Calculated properties

## Sc3Sb2Te (space group #194)
r²SCAN results
plasma energy: 2.7 eV
root mean square Fermi speed: 0.46 ×10⁶ m/s
coupling weighted logarithmic mean phonon energy: 18 meV
coupling weighted root mean square phonon energy: 21 meV
lambda times mean square phonon energy: 64 meV²
phonon energy below which half of lambda lies: 23 meV

## NbSiAs (space group #129)
r²SCAN results
plasma energy (a): 2.2 eV
plasma energy (c): 2.0 eV

## Sc2Ir5P2 (space group #123)
PBEsol+SOC results
plasma energy: 3.2 eV
root mean square Fermi speed: 0.39 ×10⁶ m/s
coupling weighted logarithmic mean phonon energy: 19 meV
coupling weighted root mean square phonon energy: 25 meV
lambda times mean square phonon energy: 150 meV²
phonon energy below which half of lambda lies: 17 meV

## Y4AsPSe2 (space group P2/m)
r²SCAN results
plasma energy: 4.5 eV
root mean square Fermi speed: 0.73 ×10⁶ m/s
states of both spins at Fermi level: 0.35 per eV per atom
electron phonon coupling lambda: 0.30
transport electron phonon coupling: 0.36
phonon energy below which half of the transport coupling lies: 18 meV